Computed values

transition-state theory on RPBE with r2SCAN+rVV10's prefactor predicts that an individual W atom on the (100) surface of Cu (remark: the same calculation in r2SCAN+rVV10 missed its lab check on barriers; functionals disagree on its spin) has a single-path hopping rate in the most favourable direction at 25 °C of 16 s⁻¹, a single-path hopping rate in the most favourable direction at 100 °C of 2800 s⁻¹, a single-path hopping rate in the most favourable direction at 250 °C of 1e+06 s⁻¹ and a single-path hopping rate in the most favourable direction at 400 °C of 2.7e+07 s⁻¹. transition-state theory on r2SCAN+rVV10 with RPBE's prefactor gives a single Ir adatom on Co(0001) (remark: this method missed its lab check on barriers; only a scale, as the barrier is under 3 kT) a single-path hopping rate in the most favourable direction at 25 °C of 2.2e+11 s⁻¹, a single-path hopping rate in the most favourable direction at 100 °C of 3.3e+11 s⁻¹, a single-path hopping rate in the most favourable direction at 250 °C of 5.4e+11 s⁻¹ and a single-path hopping rate in the most favourable direction at 400 °C of 7.1e+11 s⁻¹. transition-state theory on HSE06//r2SCAN+rVV10 with r2SCAN+rVV10's prefactor predicts that an isolated Cu adatom on single-layer MoSe2 (remark: the same calculation in r2SCAN+rVV10 missed its lab check on barriers) has a single-path hopping rate in the most favourable direction at 25 °C of 9.1e+08 s⁻¹, a single-path hopping rate in the most favourable direction at 100 °C of 5.2e+09 s⁻¹, a single-path hopping rate in the most favourable direction at 250 °C of 3.8e+10 s⁻¹ and a single-path hopping rate in the most favourable direction at 400 °C of 1.1e+11 s⁻¹. transition-state theory on RPBE with PBEsol's prefactor gives a Rh adatom on a pseudomorphic monolayer of Ru on Rh(111) (remark: not checked against measurements; the added element's arrangement is assumed) a single-path hopping rate in the most favourable direction at 25 °C of 3.1e+06 s⁻¹, a single-path hopping rate in the most favourable direction at 100 °C of 4.9e+07 s⁻¹, a single-path hopping rate in the most favourable direction at 250 °C of 1.2e+09 s⁻¹ and a single-path hopping rate in the most favourable direction at 400 °C of 6.6e+09 s⁻¹. transition-state theory on HSE06//r2SCAN+rVV10 with r2SCAN+rVV10's prefactor gives a single Mo adatom on bare Si(100), with buckled dimers (p(2×2)) (remark: the same calculation in r2SCAN+rVV10 missed its lab check on barriers; it lies within the top layers, so is no ordinary adatom; probably depends on the cell's size; assumes that the spin changes freely along the path) a single-path hopping rate in the most favourable direction at 25 °C of 0.00024 s⁻¹, a single-path hopping rate in the most favourable direction at 100 °C of 0.60 s⁻¹, a single-path hopping rate in the most favourable direction at 250 °C of 4500 s⁻¹ and a single-path hopping rate in the most favourable direction at 400 °C of 630000 s⁻¹. transition-state theory on PBEsol with r2SCAN+rVV10's prefactor gives a single Cu adatom on Ru(0001) with 0.25 ML Ir substituted into the top layer (remark: not checked against measurements; the added element's arrangement is assumed; only a scale, as the barrier is under 3 kT) a single-path hopping rate in the most favourable direction at 400 °C of 1.3e+11 s⁻¹. transition-state theory on HSE06//r2SCAN+rVV10 gives an isolated Pb adatom on single-layer MoS2 (remark: the same calculation in r2SCAN+rVV10 missed its lab check on barriers; the prefactor is assumed, and may be tenfold off; only a scale, as the barrier is under 3 kT) a single-path hopping rate in the most favourable direction at 400 °C of 1.1e+12 s⁻¹. transition-state theory on PBEsol with r2SCAN+rVV10's prefactor gives a single W adatom on W(110) with 25% of the surface-layer atoms replaced by Ga (remark: not checked against measurements; the added element's arrangement is assumed) a single-path hopping rate in the most favourable direction at 25 °C of 3e-16 s⁻¹, a single-path hopping rate in the most favourable direction at 100 °C of 1.1e-10 s⁻¹, a single-path hopping rate in the most favourable direction at 250 °C of 0.00026 s⁻¹ and a single-path hopping rate in the most favourable direction at 400 °C of 0.86 s⁻¹.